We ran DFT-HSE06 on the point defect Tc$_{\mathrm{Si}}$ in beta-N$_4$Si$_3$ (charge +2, spin 1/2, about Cs symmetry, nucleus: N with 2 Si at 1.79 Å and 1 Tc at 1.85 Å, 1.85 Å from the atom with the most spin) and found that its ¹⁴N principal hyperfine coupling constant (smallest in magnitude) is -4.53 MHz, its nitrogen-14 hyperfine interaction tensor eigenvalue with the middle absolute value is -4.65 MHz, its principal ¹⁴N hyperfine coupling constant of largest magnitude is 28.2 MHz and its core spin-polarisation contribution to the ¹⁴N Fermi contact term is -10.6 MHz. When Mo on Al's site in wurtzite AlN (P63mc) (charge +1, spin 1, about C3v symmetry, nucleus: N with 3 Al at 1.90 to 1.92 Å and 1 Mo at 1.96 Å, 1.96 Å from the atom with the most spin, mean of 3 alike) is calculated with DFT-HSE06, the ¹⁴N principal hyperfine coupling constant (smallest in magnitude) is 0.79 MHz, the nitrogen-14 hyperfine interaction tensor eigenvalue with the middle absolute value is -2.28 MHz, the principal ¹⁴N hyperfine coupling constant of largest magnitude is -4.02 MHz and the core spin-polarisation contribution to the ¹⁴N Fermi contact term is -0.91 MHz. When copper substituting for boron in c-boron nitride (charge +1, spin 3/2, about Td symmetry, nucleus: N with 4 B at 1.55 to 1.57 Å, 3.97 Å from the atom with the most spin, mean of 12 alike) is calculated with DFT-HSE06, the ¹⁴N principal hyperfine coupling constant (smallest in magnitude) is 0.87 MHz, the nitrogen-14 hyperfine interaction tensor eigenvalue with the middle absolute value is 0.89 MHz, the principal ¹⁴N hyperfine coupling constant of largest magnitude is 3.26 MHz and the core spin-polarisation contribution to the ¹⁴N Fermi contact term is -0.71 MHz. When the point defect Pt$_{\mathrm{Ga}}$ in wurtzite GaN (P6$_3$mc) (charge +1, spin 1, about Cs symmetry, nucleus: N with 3 Ga at 1.94 to 1.99 Å and 1 Pt at 2.03 Å, 2.03 Å from the atom with the most spin, mean of 2 alike) is calculated with DFT-HSE06 (remark: the ground state is unsure), the ¹⁴N principal hyperfine coupling constant (smallest in magnitude) is 3.72 MHz, the nitrogen-14 hyperfine interaction tensor eigenvalue with the middle absolute value is 8.06 MHz, the principal ¹⁴N hyperfine coupling constant of largest magnitude is 19.7 MHz and the core spin-polarisation contribution to the ¹⁴N Fermi contact term is -6.20 MHz.